Simulation summary

Formula	Symmetry	Case	Method	Remark	Result
a-InGaO (In:Ga = 1:1)	-	O atom (bonded to 2 In and 1 Ga; 2.93 Å from the defect) at interstitial H (charge +1; as a hydroxyl; nearest metals Ga at 2.3 Å, Ga at 2.4 Å, Ga at 2.7 Å, Ga at 2.8 Å and In at 2.9 Å)	r²SCAN	such values missed their lab check; a learned potential made the glass	oxygen-17 quadrupolar coupling C_Q 5.80 MHz; electric field gradient asymmetry parameter 0.36
reaction Ru(dmpd)2* + O* → Ru(CH3C(CH)CHC(CH2)CH3)(dmpd)* + OH* on Ru(10-15) precovered with 5.9 O per nm²	-	1.69 nm² cell, dmpd: 2,4-dimethylpentadienyl	r2SCAN+rVV10//rev-vdW-DF2	the same calculation in rev-vdW-DF2 missed its lab check on clean surfaces' barriers; the layer rearranges into a higher form than its reference, and a lower one may exist; the search may have missed a lower arrangement of the layer; it binds differently on the clean surface; the clean surface's cell may differ in width	TS energy shift, covered minus clean surface, gas-referenced 2.98 eV
α-cristobalite SiO₂(101) with a single-silanol density of 4.9 nm⁻²	-	band of the O-H stretch of weakly hydrogen-bonded OH bonded to Si (the lower in wavenumber of 2 such; 4 modes per cell) at the reacting site before the step O-H* + HfCp2Cl2 → O-Hf(C5H5)2Cl* + HCl, 1.6 nm² cell	r2SCAN+rVV10	such values missed their lab check in r2SCAN+rVV10	harmonic vibrational frequency (intensity-weighted average) 3696 1/cm; harmonic wavenumber after deuteration (H → D) 2692 1/cm
coherent epitaxial film of Al₀.₂₅Ga₀.₇₅N on the (0001) surface of GaN	-	Ga atom (bonded to 3 N at 1.94 Å; 2.0 Å from the defect's centre; 1.0 Å into the Al0.25Ga0.75N from the interface at the N face (000-1) of GaN) at an N vacancy (charge +1; 1.6 Å into the Al0.25Ga0.75N from the interface at the N face (000-1) of GaN) in a stack	r2SCAN ΔSCF on HSE06 geometries	atoms' shifts narrowly missed their lab check; one small model of the interface; the alloy is an ordered stand-in; includes this model's interface dipole	ΔBE(Ga 2p) vs. the interior average of defect-free GaN 0.53 eV
gas-phase dissociative ionization e⁻ + Al(NEtMe)2 → Al(NEtMe)⁺ + NEtMe + 2 e⁻	-	-	CCSD(T)//ωB97X-D3(BJ)	not checked against measurements	thermochemical onset at 0 K 9.85 eV
parallel bilayer of GaSe-type AlS in AbbA BccB stacking	-	sites lettered from the bottom, anions in capitals	HSE06 on r2SCAN+rVV10 geometries	not checked against measurements	VB maximum position w.r.t. the vacuum above the slab (at 0.27 of the Γ→K segment) -6.558 eV; fraction of the VBM probability density in layer 1 from the bottom 51 %; fraction of the VBM probability density in layer 2 from the bottom 49 %; E_CBM at M w.r.t. the vacuum above the top surface -3.993 eV; contribution of layer 1 from the bottom to the conduction band minimum 40 %; contribution of layer 2 from the bottom to the conduction band minimum 60 %
Si dangling bond (backed by two Si and one Ge) with added O near the interface of SiO2 on Si0.5Ge0.5(001) strained to Si	-	0.8 Å into the Si0.5Ge0.5 from interface 2	HISS	one site in one model; the site was built around H, so may be tight; a lower structure may be missing; the passivant also bonds to other atoms; not checked against measurements	binding energy Eb referenced to an isolated O atom, positive for a bound state, with the defect charge unchanged at -1 6.17 eV; oxygen binding energy referenced to the free atom (Fermi energy at the Si₀.₅Ge₀.₅ valence-band maximum, positive if favourable) 5.45 eV; energy gain on capture of a neutral O atom from vacuum (Fermi level at the centre of the Si₀.₅Ge₀.₅ gap, positive if exothermic) 5.94 eV; binding energy relative to an isolated O atom with the Fermi level at the conduction band minimum of Si₀.₅Ge₀.₅ (positive = bound) 6.17 eV
amorphous 5:1:3 indium-gallium-zinc oxide	-	Ga atom (neighbours O at 1.81, 1.82 and 1.85 Å; H at 1.65 Å; nearest metal Zn at 3.07 Å; 1.65 Å from the defect) at an O vacancy holding one H (charge +1; as H on metal; the missing O was bonded to 1 In, 1 Ga and 1 Zn; nearest metals Ga at 1.7 Å, Zn at 1.8 Å, In at 2.3 Å, Zn at 3.4 Å and In at 3.5 Å)	r²SCAN	not checked against measurements; a learned potential made the glass; without the cell's charged background, about 0.2 eV higher per unit of positive charge; with the core hole its sign may differ	initial-state Ga 1s core-level binding energy shift relative to the Ga average in the defect-free film 0.43 eV; initial-state Ga 1s core-level binding energy shift relative to the same atom in the defect-free structure 0.85 eV
initially adsorbate-free Al(110) slab with F added at an areal density of 13.3 nm⁻²	-	recoil ejection of F from the surface, kick along the outward normal to the F atom, which has 1 F-Al bond to the surface and is outermost, 0.90 nm² cell at 0 K, one trajectory after a recoil of 9.392 eV	r2SCAN molecular dynamics	-	atomic-sphere magnetic moment of the F at t = 5.65 fs 0.00 μ_B; atomic-sphere magnetic moment of the F at t = 11.98 fs 0.00 μ_B; atomic-sphere magnetic moment of the F at t = 18.04 fs 0.00 μ_B; atomic-sphere magnetic moment of the F at t = 26.5 fs 0.28 μ_B; atomic-sphere magnetic moment of the F at t = 36.17 fs 0.38 μ_B; atomic-sphere magnetic moment of the F at t = 48.54 fs 0.40 μ_B
hydroxylated monoclinic HfO₂(001) slab carrying 7.6 bridging OH groups per square nanometer	-	band of the antisymmetric Hf-O stretch of O bonded to two Hf and Mo (mixed with the Hf-O stretch of O bonded to two Hf and Mo; antisymmetric Mo-O stretch of O bonded to two Hf and Mo; the lower in wavenumber of 2 such; one mode per cell) at the reacting site after the step O-H* + O-MoO2Cl* → (O)2MoO2* + HCl (earlier: MoO2Cl2 binds at O-H and loses Cl as HCl), 1.1 nm² cell	r2SCAN+rVV10	such values missed their lab check in r2SCAN+rVV10; the product may have lower forms; less sure, as it couples to atoms that were held	ν̃_harm 562 1/cm
the gas-phase protolysis BCl2I + HI → BClI2 + HCl	-	-	PW6B95-D3(BJ)//ωB97X-D3(BJ)	-	enthalpy change from reactants to products at 298 K 25.5 kJ mol⁻¹
hydroxylated α-Al₂O₃(0001) with a bridging OH density of 15.3 nm⁻²	-	band of the bend of CH bonded to two C (mixed with the C-C stretch of CH bonded to two C; the 4th highest in wavenumber of 9 such; one mode per cell) at the reacting site after the step O-H* + SiPh(OMe)3 → O-SiPh(OMe)2* + MeOH, 1.4 nm² cell	rev-vdW-DF2	not checked against measurements; the product may have lower forms	infrared band strength per cell for out-of-plane polarisation 1.6 km/mol
In on Hf's site near the interface of amorphous HfO2 on amorphous InGaZnO4	-	5.7 Å into the amorphous HfO2 from interface 1, at a site bonded to 7 O	TASK	one site in one model; involves a charge at which the stack's own anions bond to each other; not converged with the cell's size; the same calculation in HSE06 missed its lab check	effective correlation energy U (negative for negative-U behavior), charge state 0 -0.85 eV
IGZO (InGaZnO₄)	P2/m, monoclinic	nitrogen–tin complex (N_O–Sn_Ga), with its cations ordered, on the O site with 2 Ga + 2 Zn neighbours at a mean 2.03 Å, net spin 1 μB at charge +1 and 0 μB at charge 0, in a metastable form at charge 0	HISS	such barriers missed their lab check, and real ones can be far lower	classical e⁻ capture barrier (CCD curve crossing, q_initial = +1) 0.13 eV; electron capture barrier from Marcus theory (initial charge state +1) 0.13 eV; hole capture barrier Eb (classical, CCD, initial charge state q = 0) 0.22 eV; Marcus activation energy for hole capture by the defect in charge state 0 0.11 eV
β-Si3N4(0001) with 6.0 NH2 and 6.0 NH per nm²	-	band of the N-H stretch of hydrogen-bonded NH2 bonded to Si (the lower in wavenumber of 2 such; one mode per cell) at the reacting site before the step N-Hf(NH2)(NMe2)2* + NH3 → N-Hf(NH2)2(NMe2)* + HNMe2 (earlier: Hf(NMe2)4 binds at N-H and loses NMe2 as HNMe2, then NH3 replaces the grafted group's NMe2 with NH2, releasing HNMe2), 1.5 nm² cell	GGA-PBEsol	not checked against measurements	infrared band strength per cell for out-of-plane polarisation 120 km/mol
Rh(acac)(cod) adsorbed on Rh(211) precovered with 7.9 NH per nm²	-	1.78 nm² cell, acac: acetylacetonate, cod: 1,5-cyclooctadiene	rev-vdW-DF2	-	d_max(C-C) within the adsorbate 1.54 angstrom; intramolecular Rh–O bond length of the adsorbed species 2.06 angstrom; intramolecular C–O bond length of the adsorbed species 1.29 angstrom; longest rhodium-carbon bond length in the adsorbate 2.13 angstrom